Computed values

Compound, Symmetry, Theory, Result
Ca2Cu4In3, Cmce, r2SCAN, n(Cu 3d) per atom summed over filled states 9.8; occupied Cu 3d band center relative to the Fermi level -3.14 eV; n(In 5s) per atom summed over filled states 1.3; occupied In 5s band center relative to the Fermi level -5.77 eV; n(In 5p) per atom summed over filled states 2.8; occupied In 5p band center relative to the Fermi level -2.62 eV
AcIrSbO, "P4/nmm, no. 129", r2SCAN, n(Ac 6d) per atom summed over filled states 1.4; occupied Ac 6d band center relative to the Fermi level -4.48 eV; n(Ac 5f) per atom summed over filled states 0.5; occupied Ac 5f band center relative to the Fermi level -3.95 eV; n(Ir 5d) per atom summed over filled states 8.2; occupied Ir 5d band center relative to the Fermi level -3.32 eV
La₃CuSiSe₇, "P6₃, no. 173", r2SCAN+rVV10, n(Se 4p) per atom summed over filled states 4.6; normalized first moment of the occupied Se 4p projected density of states about the VBM -2.37 eV
Ba2NiIrIn4, Amm2, r2SCAN, n(In 5s) per atom summed over filled states 1.3; occupied In 5s band center relative to the Fermi level -5.56 eV; n(In 5p) per atom summed over filled states 2.4; occupied In 5p band center relative to the Fermi level -2.61 eV
cubic CsSnCl₃, "Pm3̄m, no. 221", r2SCAN+rVV10, n(Cs 5p) per atom summed over filled states 6.0; normalized first moment of the occupied Cs 5p projected density of states about the VBM -9.62 eV; n(Sn 5s) per atom summed over filled states 1.8; normalized first moment of the occupied Sn 5s projected density of states about the VBM -6.20 eV; n(Sn 5p) per atom summed over filled states 1.4; n(Cl 3p) per atom summed over filled states 5.5
LaRhSi, "P2₁/c, no. 14", r2SCAN, n(Si 3p) per atom summed over filled states 2.8; occupied Si 3p band center relative to the Fermi level -2.86 eV
Sm2Rh3Ge, R-3m, r2SCAN, n(Ge 4p) per atom summed over filled states 2.8; occupied Ge 4p band center relative to the Fermi level -3.70 eV
Sn₂P₂Se₆, "P2₁/c, no. 14", r2SCAN+rVV10, n(Sn 5s) per atom summed over filled states 1.9; normalized first moment of the occupied Sn 5s projected density of states about the VBM -5.40 eV; n(Sn 5p) per atom summed over filled states 1.7; n(P 3p) per atom summed over filled states 3.0; n(Se 4p) per atom summed over filled states 4.4; normalized first moment of the occupied Se 4p projected density of states about the VBM -2.60 eV
K₃AuI, "P2₁/m, no. 11", r2SCAN+rVV10, n(K 3p) per atom summed over filled states 6.0; occupied K 3p band center relative to the Fermi level -16.25 eV; n(Au 5d) per atom summed over filled states 9.9; occupied Au 5d band center relative to the Fermi level -4.25 eV; n(I 5p) per atom summed over filled states 5.7; occupied I 5p band center relative to the Fermi level -4.97 eV
MgNiPdZn, I-4m2, r2SCAN, n(Ni 3d) per atom summed over filled states 9.1; occupied Ni 3d band center relative to the Fermi level -1.45 eV; n(Pd 4d) per atom summed over filled states 9.6; occupied Pd 4d band center relative to the Fermi level -3.53 eV; n(Zn 3d) per atom summed over filled states 10; occupied Zn 3d band center relative to the Fermi level -7.32 eV
CrPd₄PtP, "P4/mmm, no. 123", r2SCAN, n(P 3p) per atom summed over filled states 3.4; occupied P 3p band center relative to the Fermi level -5.55 eV
ZrTi₂PdN, "P4/mmm, no. 123", r2SCAN, n(Zr 4d) per atom summed over filled states 2.9; occupied Zr 4d band center relative to the Fermi level -2.46 eV; n(Ti 3d) per atom summed over filled states 2.7; occupied Ti 3d band center relative to the Fermi level -1.93 eV; n(Pd 4d) per atom summed over filled states 9.2; occupied Pd 4d band center relative to the Fermi level -3.44 eV
BaAl(BO₃)F₂, "P6₃/m, no. 176", r2SCAN, n(Ba 5p) per atom summed over filled states 5.9; normalized first moment of the occupied Ba 5p projected density of states about the VBM -9.64 eV; n(Al 3p) per atom summed over filled states 0.6; normalized first moment of the occupied Al 3p projected density of states about the VBM -3.99 eV; n(B 2p) per atom summed over filled states 1.1; normalized first moment of the occupied B 2p projected density of states about the VBM -3.75 eV
Ba5AgGa2, I4/mcm, r2SCAN, n(Ba 5p) per atom summed over filled states 6.0; occupied Ba 5p band center relative to the Fermi level -14.40 eV; n(Ag 4d) per atom summed over filled states 9.9; occupied Ag 4d band center relative to the Fermi level -4.66 eV; n(Ga 4s) per atom summed over filled states 1.5; occupied Ga 4s band center relative to the Fermi level -5.58 eV
TlAlCr₂O₈, "C2/m, no. 12", r2SCAN, n(Tl 6s) per atom summed over filled states 1.9; normalized first moment of the occupied Tl 6s projected density of states about the VBM -1.66 eV; n(Tl 6p) per atom summed over filled states 0.4; normalized first moment of the occupied Tl 6p projected density of states about the VBM -2.69 eV; n(Al 3p) per atom summed over filled states 0.6; normalized first moment of the occupied Al 3p projected density of states about the VBM -4.49 eV
K₂PaSbO₆, "P4/mmm, no. 123", r2SCAN, n(K 3p) per atom summed over filled states 6.0; normalized first moment of the occupied K 3p projected density of states about the VBM -11.69 eV; n(Pa 6d) per atom summed over filled states 1.7; normalized first moment of the occupied Pa 6d projected density of states about the VBM -3.38 eV; n(Pa 5f) per atom summed over filled states 1.5; normalized first moment of the occupied Pa 5f projected density of states about the VBM -2.25 eV
La₂IrPt₃Ga₄, "P4̄m2, no. 115", r2SCAN, n(La 5d) per atom summed over filled states 2.0; occupied La 5d band center relative to the Fermi level -2.87 eV; n(La 4f) per atom summed over filled states 0.2; occupied La 4f band center relative to the Fermi level -2.04 eV; n(Ir 5d) per atom summed over filled states 8.0; occupied Ir 5d band center relative to the Fermi level -2.70 eV
Ag₃ReBr₂Cl₆, "C2/m, no. 12", r2SCAN+rVV10, n(Cl 3p) per atom summed over filled states 5.4; occupied Cl 3p band center relative to the Fermi level -3.55 eV
BaTaAsO₆, "P312, no. 149", r2SCAN, n(Ba 5p) per atom summed over filled states 5.9; normalized first moment of the occupied Ba 5p projected density of states about the VBM -9.96 eV; n(Ta 5d) per atom summed over filled states 2.3; normalized first moment of the occupied Ta 5d projected density of states about the VBM -3.33 eV; n(As 4s) per atom summed over filled states 0.6; normalized first moment of the occupied As 4s projected density of states about the VBM -8.55 eV
Sr₂GaPaO₆, "P2₁/c, no. 14", r2SCAN, n(Ga 4s) per atom summed over filled states 0.6; normalized first moment of the occupied Ga 4s projected density of states about the VBM -5.61 eV; n(Ga 4p) per atom summed over filled states 0.8; normalized first moment of the occupied Ga 4p projected density of states about the VBM -3.37 eV; n(Pa 6d) per atom summed over filled states 1.8; normalized first moment of the occupied Pa 6d projected density of states about the VBM -2.86 eV
La₂Rh₄GaGe₃, "P4̄m2, no. 115", r2SCAN, n(Ge 4p) per atom summed over filled states 2.7; occupied Ge 4p band center relative to the Fermi level -3.43 eV
Li₂UHf₂Se₆, "C2/m, no. 12", r2SCAN, n(U 6d) per atom summed over filled states 2.3; n(U 5f) per atom summed over filled states 3.1; occupied U 5f band center relative to the Fermi level -0.98 eV; n(Hf 5d) per atom summed over filled states 2.7; n(Se 4p) per atom summed over filled states 4.6; occupied Se 4p band center relative to the Fermi level -4.06 eV
Y₂SnS, "R3m, no. 160", r2SCAN, n(S 3p) per atom summed over filled states 4.5; occupied S 3p band center relative to the Fermi level -5.32 eV
Cs₃Sc(AsO₄)₂, "P3̄m1, no. 164", r2SCAN, n(Cs 5p) per atom summed over filled states 5.9; normalized first moment of the occupied Cs 5p projected density of states about the VBM -6.45 eV; n(Sc 3d) per atom summed over filled states 1.2; normalized first moment of the occupied Sc 3d projected density of states about the VBM -2.87 eV; n(As 4s) per atom summed over filled states 0.5; normalized first moment of the occupied As 4s projected density of states about the VBM -7.96 eV
Y3Rh2Ge2, Pbcm, r2SCAN, n(Ge 4p) per atom summed over filled states 3.1; occupied Ge 4p band center relative to the Fermi level -2.91 eV
CaMg2Ti2O7, Imm2, r2SCAN, n(Ti 3d) per atom summed over filled states 2.0; normalized first moment of the occupied Ti 3d projected density of states about the VBM -3.38 eV; n(O 2p) per atom summed over filled states 5.1; normalized first moment of the occupied O 2p projected density of states about the VBM -2.53 eV
Mg₃ZrNi₈, "R3m, no. 160", r2SCAN, n(Zr 4d) per atom summed over filled states 3.4; occupied Zr 4d band center relative to the Fermi level -2.65 eV; n(Ni 3d) per atom summed over filled states 8.9; occupied Ni 3d band center relative to the Fermi level -1.96 eV
Ba2SrCaAu, P4/mmm, r2SCAN, n(Ba 5p) per atom summed over filled states 6.0; occupied Ba 5p band center relative to the Fermi level -14.61 eV; n(Au 5d) per atom summed over filled states 9.8; occupied Au 5d band center relative to the Fermi level -5.17 eV
LaPdAgSi₂, "I4̄m2, no. 119", r2SCAN, n(Ag 4d) per atom summed over filled states 9.7; occupied Ag 4d band center relative to the Fermi level -5.59 eV; n(Si 3p) per atom summed over filled states 3.0; occupied Si 3p band center relative to the Fermi level -3.17 eV
Y₆RhTe₂, "Pnma, no. 62", r2SCAN+rVV10, n(Te 5p) per atom summed over filled states 4.5; occupied Te 5p band center relative to the Fermi level -4.16 eV
K₃Ge₂Nb₃O₁₃, "P6̄2m, no. 189", r2SCAN, n(K 3p) per atom summed over filled states 6.0; normalized first moment of the occupied K 3p projected density of states about the VBM -11.59 eV; n(Ge 4s) per atom summed over filled states 0.5; normalized first moment of the occupied Ge 4s projected density of states about the VBM -7.61 eV; n(Ge 4p) per atom summed over filled states 1.0; normalized first moment of the occupied Ge 4p projected density of states about the VBM -4.31 eV
Fe₃RhIr₃, "P6₃/m, no. 176", r2SCAN, n(Fe 3d) per atom summed over filled states 6.5; occupied Fe 3d band center relative to the Fermi level -3.54 eV; n(Rh 4d) per atom summed over filled states 8.4; occupied Rh 4d band center relative to the Fermi level -3.08 eV; n(Ir 5d) per atom summed over filled states 8.0; occupied Ir 5d band center relative to the Fermi level -3.67 eV